Simulation summary

| Formula | Functional | Remark | Result |
|---|---|---|---|
| TbAs(100) [Fm-3m]/ZrN(100) [Fm-3m] interface | r2SCAN+rVV10 | - | work of separation (WoS) 1.19 J/m2; shortest interfacial contact distance 2.84 Å; contact potential across the interface 1.81 eV |
| BL MgCl2 (SG #164) | r2SCAN+rVV10 | - | reversible work of separation per unit interface area 0.17 J/m2; interlayer sliding stiffness 9.6 GPa/nm; interlayer gap measured between outermost atom centers 3.114 Å |
| Ti(0001)/TiAl-terminated Ti3AlC(001) (antiperovskite type) | r2SCAN+rVV10 | - | interfacial cleavage energy 3.43 J/m2; adhesion energy Wad (capped at twice the metal's surface energy) 3.43 J/m2; contact angle (CA) 65 degrees; equilibrium interface separation deq 2.07 Å |
| P63mc MgTe(10-10) on I4/mmm Ca4P2O(001) | r2SCAN+rVV10 | - | work of separation (WoS) 0.73 J/m2; shortest interfacial contact distance 2.51 Å; dipole-induced potential shift at the interface 1.56 eV |
| Al(111)/Ti-terminated TiB2(0001) (aluminium diboride type) | r2SCAN+rVV10 | - | interfacial cleavage energy 3.99 J/m2; adhesion energy Wad (capped at twice the metal's surface energy) 2.06 J/m2; contact angle (CA) 0 degrees; equilibrium interface separation deq 2.26 Å |
| Ni3C(11-23) [R-3c]/YH2(110) [Fm-3m] interface | r2SCAN+rVV10 | - | work of separation (WoS) 2.59 J/m2; shortest interfacial contact distance 1.56 Å; contact potential across the interface 3.56 eV |
| Ga2AsP(112) [P-4m2] [zincblende (110)]/ZnSiAs2(110) [I-42d] interface, lattice match 2 | r2SCAN+rVV10 | - | interfacial separation energy per unit area 1.82 J/m2; shortest interfacial contact distance 2.30 Å; dipole-induced energy shift at the interface -0.03 eV |
| CuZn(110)/Ta-terminated Ta2N(10−11) (ε-Fe2N type) | r2SCAN+rVV10 | - | interfacial cleavage energy 3.80 J/m2; adhesion energy Wad (capped at twice the metal's surface energy) 3.23 J/m2; contact angle (CA) 0 degrees; equilibrium interface separation deq 1.69 Å |
| Bi(0001)/TaN(11−20) (ε-TaN structure) | r2SCAN+rVV10 | - | interfacial cleavage energy 0.50 J/m2; adhesion energy Wad (capped at twice the metal's surface energy) 0.50 J/m2; contact angle (CA) 53 degrees; equilibrium interface separation deq 2.73 Å |
| Ta2C(01-11) [P-3m1]/WN(10-10) [P-6m2] interface | r2SCAN+rVV10 | - | work of separation (WoS) 3.01 J/m2; shortest interfacial contact distance 2.07 Å; contact potential across the interface -0.60 eV |
| Co(0001) on TaN-ended TaN(11−21) (ε-TaN structure) | r2SCAN+rVV10 | this method failed its lab check | interfacial cleavage energy 3.44 J/m2; adhesion energy Wad (capped at twice the metal's surface energy) 3.44 J/m2; contact angle (CA) 69 degrees |
| TaB(001) [Cmcm]/BaB2Se6(001) [Cmce] interface | r2SCAN+rVV10 | this method failed a lab check: work of separation | work of separation (WoS) 1.99 J/m2 |
| LiO(10-10) [P63/mmc]/SnSe(010) [Cmcm] interface | r2SCAN+rVV10 | - | work of separation (WoS) 0.28 J/m2; shortest interfacial contact distance 2.64 Å; dipole-induced potential shift at the interface -0.51 eV |
| FeS2(100) [Pa-3]/ZnS(100) [F-43m] interface | r2SCAN+rVV10 | - | work of separation (WoS) 0.91 J/m2; shortest interfacial contact distance 2.38 Å; dipole-induced potential shift at the interface 0.24 eV |
| Si3Ge(112) [P-4m2] [diamond structure (110)]/InGaSb2(100) [P-4m2] [zincblende (110)] interface | r2SCAN+rVV10 | - | work of separation (WoS) 1.50 J/m2; shortest interfacial contact distance 2.38 Å; dipole-induced potential shift at the interface 0.49 eV |
| Mo(111) [Im-3m]/VH2(111) [Fm-3m] interface | r2SCAN+rVV10 | - | work of separation (WoS) 3.04 J/m2; shortest interfacial contact distance 1.86 Å; contact potential across the interface -0.54 eV |
| Ta(110) [Im-3m]/BAs(110) [F-43m] interface | r2SCAN+rVV10 | this method failed a lab check: work of separation | work of separation (WoS) 4.09 J/m2 |
| NiAl(110) on V-ended V3Si(001) (A15 structure) | r2SCAN+rVV10 | - | interfacial cleavage energy 3.21 J/m2; adhesion energy Wad (capped at twice the metal's surface energy) 3.21 J/m2; equilibrium interface separation deq 1.71 Å |
| TiPtGe(100) [F-43m]/PbS(100) [Fm-3m] interface | r2SCAN+rVV10 | - | work of separation (WoS) 1.77 J/m2; shortest interfacial contact distance 2.49 Å; dipole-induced potential shift at the interface 0.80 eV |
| CdSe(110) [F-43m]/CuI(110) [F-43m] interface | r2SCAN+rVV10 | - | interfacial separation energy per unit area 0.73 J/m2; shortest interfacial contact distance 2.35 Å; dipole-induced energy shift at the interface 0.09 eV |
| Pnma HfSi(110) on I4/mcm AgAuF4(110) | r2SCAN+rVV10 | this method failed a lab check: work of separation | work of separation (WoS) 4.18 J/m2 |
| P42/nmc ZrO2(100) on F-43m GaP(100) | r2SCAN+rVV10 | - | work of separation (WoS) 1.33 J/m2; shortest interfacial contact distance 1.89 Å; dipole-induced potential shift at the interface -1.31 eV |
| TaB2(10-11) [P6/mmm]/Ba5Sb4(201) [Cmce] interface | r2SCAN+rVV10 | this method failed a lab check: work of separation | work of separation (WoS) 1.34 J/m2 |
| La2Hf2O7(110) [Fd-3m]/Si3Ge(112) [P-4m2] [diamond structure (110)] interface | r2SCAN+rVV10 | - | work of separation (WoS) 1.34 J/m2; shortest interfacial contact distance 1.72 Å; dipole-induced potential shift at the interface -1.97 eV |